Computed values

HfTiCr4 in Pmma, 2 + 2 superlattice | PBEsol | Debye characteristic temperature from elastic data: 401.6 K
monoclinic Ir-Ni-Pt-Cu compound Ir2NiPtCu6 in Pm, no. 6 | PET-OMat-S (machine-learned potential) | Debye characteristic temperature from elastic data: 342.4 K
orthorhombic Mg-Cd-Al-Ga compound Mg2Cd4AlGa in Amm2, no. 38, 1 + 1 superlattice | PET-OMAD-S (machine-learned potential) | Debye characteristic temperature from elastic data: 159.2 K
hexagonal Mg-La-Sm-Cu compound Mg2LaSmCu4 in P-6m2, no. 187, 1 + 1 superlattice | SevenNet-0 (machine-learned potential) | Debye characteristic temperature from elastic data: 241.3 K
cubic V-Pd-Pt compound V6PdPt in Pm-3, no. 200, 1 + 1 superlattice | PET-OMAD-S (machine-learned potential) | Debye characteristic temperature from elastic data: 443.8 K
tetragonal InGa3N2As2 in P-4m2, no. 115 | PET-OMat-S (machine-learned potential) | Debye characteristic temperature from elastic data: 314.6 K
Cd3Hg3S4Se2 in P1, 1 + 1 superlattice | PET-MAD-S 1.6 (machine-learned potential) | Debye characteristic temperature from elastic data: 164.1 K
tetragonal Ta-Nb-Al compound TaNbAl6 in P4/nmm, no. 129, 2 + 2 superlattice | PBEsol | Debye characteristic temperature from elastic data: 572.3 K
orthorhombic IrSiP in Pmn21, no. 31 | PBEsol | Debye characteristic temperature from elastic data: 492.0 K
MnRuAs2P2 in P2/m, 1 + 1 superlattice | PET-OMat-S (machine-learned potential) | Debye characteristic temperature from elastic data: 509.1 K
monoclinic Sr-Ca-Pd-Ga compound SrCaPd2Ga in C2, no. 5, 1 + 1 superlattice | PET-OMat-S (machine-learned potential) | Debye characteristic temperature from elastic data: 220.9 K
InGaP2 in P3m1, 1 + 1 superlattice | r²SCAN | Debye characteristic temperature from elastic data: 360.0 K